{"compound": "rhombohedral Li₂MoO₆Re", "space_group": "No. 148", "method": "GGA-PBEsol", "DOS near E_F (about ±0.2 eV) [states/eV per atom]": 0.449}
{"compound": "rhombohedral NaPSSe", "space_group": "No. 160", "method": "revPBE+D3(BJ)", "remark": "doubtful: it includes the strain energy of another functional's geometry", "ΔE_f [eV atom⁻¹]": -0.50}
{"compound": "lead selenide", "system": "isolated sheet, +1% in-plane uniaxial strain perpendicular to the shortest lattice vector", "method": "HSE06", "calculated smallest direct gap [eV]": 1.687}
{"compound": "trigonal As₅In₆N", "space_group": "No. 157", "system": "(0001)-plane biaxial strain: +2.4%", "method": "r²SCAN", "cell volume per atom [Å^3/atom]": 26.7}